Simulation summary

Formula	System	Functional	Remark	Result
single oxygen vacancy flanked by 2 N that substitute for 2 O, near the interface of amorphous HfO2 on amorphous SiO2	distance from interface 1 into the amorphous HfO2: 0.3 Å	DFT-r2SCAN	one site in one model; a metastable level in HSE06; involves a charge at which two N have bonded as N2 or its anion; includes a wider rearrangement of the stack; its depth differs with its charge; the same calculation in HSE06 missed its lab check	Et − Ev (+2/+1), a-HfO2 0.47 eV
oxygen vacancy with incorporated hydrogen near the interface between amorphous HfO2 and the amorphous Al2O3 beneath it	distance from interface 1 into the amorphous HfO2: 0.9 Å	HISS	one site in one model; a metastable level in HSE06; its depth differs with its charge; the same calculation in HSE06 missed its lab check	Et − Ev (0/-1), a-HfO2 4.83 eV